Simulation summary

- beta-Ga₂O₃, Be on the Ga site adjacent to Si on the Ga site, charge +1, spin 1/2, on the Ga site with 4 O at a mean 1.84 Å and the Ga site with 4 O at a mean 1.84 Å, about Cs symmetry, nucleus: O with 1 Be at 1.60 Å and 2 Ga at 1.83 to 1.93 Å, 2.7 Å from the atom with the most spin, mean of 2 alike: DFT-HSE06 principal ¹⁷O hyperfine value (smallest in size) 0.79 MHz, principal ¹⁷O hyperfine value (middle in size) 0.92 MHz, principal ¹⁷O hyperfine value (largest in size) -11.3 MHz, core-polarization part of the isotropic ¹⁷O hyperfine coupling 3.15 MHz
- rutile GeO₂ in P4₂/mnm, Al on the Ge site adjacent to an O vacancy, charge 0, spin 1/2, about C2v symmetry, nucleus: O with 3 Ge at 1.87 to 1.93 Å, 1.87 Å from the atom with the most spin: DFT-HSE06 (remark: this charge is never the stable one) principal ¹⁷O hyperfine value (smallest in size) -147 MHz, principal ¹⁷O hyperfine value (middle in size) -149 MHz, principal ¹⁷O hyperfine value (largest in size) -197 MHz, core-polarization part of the isotropic ¹⁷O hyperfine coupling 9.53 MHz
- θ-Al₂O₃, Mg on the Al site adjacent to H in an interstitial position, charge +1, spin 1/2, on the Al site with 6 O at a mean 1.93 Å, about C1 symmetry, nucleus: O with 3 Al at 1.77 to 1.87 Å, 2.63 Å from the atom with the most spin: DFT-HSE06 (remark: HSE06, which gave the structure, may spread the hole too far) principal ¹⁷O hyperfine value (smallest in size) 0.00 MHz, principal ¹⁷O hyperfine value (middle in size) 0.17 MHz, principal ¹⁷O hyperfine value (largest in size) -30.3 MHz, core-polarization part of the isotropic ¹⁷O hyperfine coupling 8.12 MHz
- cubic Y₂O₃ in Ia-3, Ge on the Y site adjacent to an O vacancy, charge 0, spin 1/2, on the Y site with 6 O at a mean 2.28 Å, about C1 symmetry, nucleus: O with 4 Y at 2.21 to 2.35 Å, 3.86 Å from the atom with the most spin: DFT-HSE06 (remark: this charge is never the stable one) principal ¹⁷O hyperfine value (smallest in size) -8.42 MHz, principal ¹⁷O hyperfine value (middle in size) -9.09 MHz, principal ¹⁷O hyperfine value (largest in size) -16.9 MHz, core-polarization part of the isotropic ¹⁷O hyperfine coupling 1.78 MHz
- HfZrO₄ in Pc, Mg on the Hf site adjacent to N on the O site, polar orthorhombic phase, Hf and Zr in alternate (001) planes, charge +2, spin 1/2, on the O site with 2 Hf and 1 Zr at a mean 2.11 Å, about C1 symmetry, nucleus: O with 1 N at 1.36 Å, 2 Zr at 2.25 to 2.40 Å and 1 Mg at 2.33 Å, 1.36 Å from the atom with the most spin: DFT-HSE06 principal ¹⁷O hyperfine value (smallest in size) 5.38 MHz, principal ¹⁷O hyperfine value (middle in size) 7.57 MHz, principal ¹⁷O hyperfine value (largest in size) -66.2 MHz, core-polarization part of the isotropic ¹⁷O hyperfine coupling 17.6 MHz
- alpha-quartz SiO₂, S on the O site adjacent to Sn on the Si site, charge +1, spin 1/2, about C1 symmetry, nucleus: O with 2 Si at 1.62 to 1.63 Å, 3.02 Å from the atom with the most spin: DFT-HSE06 principal ¹⁷O hyperfine value (smallest in size) -10.3 MHz, principal ¹⁷O hyperfine value (middle in size) -10.4 MHz, principal ¹⁷O hyperfine value (largest in size) -26.0 MHz, core-polarization part of the isotropic ¹⁷O hyperfine coupling 3.95 MHz
- bixbyite In2O3 in Ia-3, Mg on In's site next to N on O's site, charge +2, spin 1, on the In site with 6 O at a mean 2.19 Å, about C1 symmetry, nucleus: O with 4 In at 2.16 to 2.23 Å, 2.84 Å from the atom with the most spin: DFT-HSE06 principal ¹⁷O hyperfine value (smallest in size) -1.50 MHz, principal ¹⁷O hyperfine value (middle in size) -3.35 MHz, principal ¹⁷O hyperfine value (largest in size) -8.08 MHz, core-polarization part of the isotropic ¹⁷O hyperfine coupling 2.12 MHz
- monoclinic ZrO2 in P21/c, Al on Zr's site next to Ta on Zr's site, charge -1, spin 1/2, about C1 symmetry, nucleus: O with 1 Ta at 2.02 Å and 2 Zr at 2.08 to 2.11 Å, 2.02 Å from the atom with the most spin: DFT-HSE06 principal ¹⁷O hyperfine value (smallest in size) -4.13 MHz, principal ¹⁷O hyperfine value (middle in size) 7.64 MHz, principal ¹⁷O hyperfine value (largest in size) 8.54 MHz, core-polarization part of the isotropic ¹⁷O hyperfine coupling 0.98 MHz
- rutile TiO2 in P42/mnm, Ni on Ti's site, charge +2, spin 1, about Cs symmetry, nucleus: O with 1 Ni at 1.85 Å and 2 Ti at 1.95 to 1.98 Å, 2.79 Å from the atom with the most spin, mean of 2 alike: DFT-HSE06 (remark: a lower, rearranged state exists; the ground state is unsure) principal ¹⁷O hyperfine value (smallest in size) 0.63 MHz, principal ¹⁷O hyperfine value (middle in size) 1.58 MHz, principal ¹⁷O hyperfine value (largest in size) 5.79 MHz, core-polarization part of the isotropic ¹⁷O hyperfine coupling -1.01 MHz
- hafnon (HfSiO₄), Al on the Si site adjacent to Al on the Si site, charge -1, spin 1/2, about Cs symmetry, nucleus: O with 1 Al at 1.73 Å and 2 Hf at 2.04 to 2.18 Å, 2.75 Å from the atom with the most spin, mean of 2 alike: DFT-HSE06 (remark: this charge is never the stable one) principal ¹⁷O hyperfine value (smallest in size) 1.98 MHz, principal ¹⁷O hyperfine value (middle in size) 2.27 MHz, principal ¹⁷O hyperfine value (largest in size) -19.3 MHz, core-polarization part of the isotropic ¹⁷O hyperfine coupling 5.81 MHz
- B1 MgO, Li on the Mg site adjacent to N on the O site, charge 0, spin 1, about C2v symmetry, nucleus: O with 5 Mg at 2.06 to 2.09 Å and 1 Li at 2.16 Å, 2.98 Å from the atom with the most spin, mean of 4 alike: DFT-HSE06 principal ¹⁷O hyperfine value (smallest in size) 0.13 MHz, principal ¹⁷O hyperfine value (middle in size) 0.17 MHz, principal ¹⁷O hyperfine value (largest in size) -8.62 MHz, core-polarization part of the isotropic ¹⁷O hyperfine coupling 2.21 MHz
- monoclinic HfO₂ in P2₁/c, In on the Hf site adjacent to Ta on the Hf site, charge +1, spin 1/2, about C1 symmetry, nucleus: O with 1 Ta at 2.03 Å, 1 Hf at 2.04 Å and 1 In at 2.11 Å, 2.81 Å from the atom with the most spin: DFT-HSE06 principal ¹⁷O hyperfine value (smallest in size) -0.01 MHz, principal ¹⁷O hyperfine value (middle in size) 0.20 MHz, principal ¹⁷O hyperfine value (largest in size) -9.03 MHz, core-polarization part of the isotropic ¹⁷O hyperfine coupling 2.23 MHz